Computed values

Compound  Space group  System  Functional  Remark  Result
monoclinic ZrO2  P21/c  interstitial Au, in the lowest form on its migration path  DFT (PBEsol)  a rival form or path lies close; not checked against measurements  relaxation volume of the defect with charge +3, electron chemical potential at the VBM 12.9 Å³; relaxation volume at charge +3, Fermi level at the bottom of the conduction band 15.7 Å³
elemental silicon (Si)  -  Rh interstitial (Rh_i), ground-state configuration in each charge state  DFT (r2SCAN)  -  relaxation volume of the defect with charge +1, electron chemical potential at the VBM 4.5 Å³; relaxation volume at charge +1, Fermi level at the bottom of the conduction band 1.7 Å³; slope of defect formation energy vs. (001) biaxial tensile strain, charge state +1, Fermi level at VBM -35 meV/%; strain derivative of the defect formation energy under uniaxial tension along [110], charge state +1, Fermi level at the VBM -16 meV/%
3C-SiC  F-43m  Zn on Si's site, in its lowest form at each charge  hybrid DFT (HSE06)  not checked against measurements  relaxation volume of the defect with charge -1, electron chemical potential at the VBM 5.6 Å³; relaxation volume at charge -1, Fermi level at the bottom of the conduction band 6.0 Å³; slope of defect formation energy vs. (001) biaxial tensile strain, charge state -1, Fermi level at VBM -107 meV/%; rate of change of the formation energy with uniaxial-stress tensile strain along [110], q = -1, Fermi energy at the valence band edge, lowest value over orientations -78 meV/%; formation energy change per unit tensile strain under [110] uniaxial stress, highest value over orientations, q = -1, EF at the valence band maximum -36 meV/%
orthorhombic calcium monosilicide (CaSi)  Cmcm  vacancy on the Si sublattice (V_Si)  DFT (r2SCAN)  -  relaxation volume in a 96-site supercell 3.5 Å³